With r²SCAN+rVV10 with HSE06 band edges, we obtain for I-43d Bi4Si3O12(110) on a P4/nmm CaHI(001) substrate (remark: this method missed its lab check) an E_c(Bi4Si3O12) - E_c(CaHI) of -0.63 eV.